Simulation summary

Gd4PtHg2Ga in No. 47, -1.5% uniaxial strain along [010] | DFT-PBEsol | min. optical phonon freq. at Γ (imag. as negative) 13.73 cm^-1
BaAl4 in I4/mmm, +1.5% biaxial strain in the (001) plane | PET-OMAD-S (machine-learned potential) | min. optical phonon freq. at Γ (imag. as negative) 59.42 cm^-1
Co3CuAl4 in No. 10 | PET-OMat-S (machine-learned potential) | min. optical phonon freq. at Γ (imag. as negative) 101.1 cm^-1
Pb2H2Cl4 in No. 14 | rVV10 | min. optical phonon freq. at Γ (imag. as negative) 26.04 cm^-1
MnBGe in No. 11 | PET-OMat-S (machine-learned potential) | min. optical phonon freq. at Γ (imag. as negative) 131.8 cm^-1
NbNi2Si in Fm-3m | DFT (LDA) | min. optical phonon freq. at Γ (imag. as negative) 124.7 cm^-1
Fe2InSi in No. 123 | DFT-PBEsol | min. optical phonon freq. at Γ (imag. as negative) 127.5 cm^-1
NbCu4 in No. 87 | DFT-PBEsol | min. optical phonon freq. at Γ (imag. as negative) 133.2 cm^-1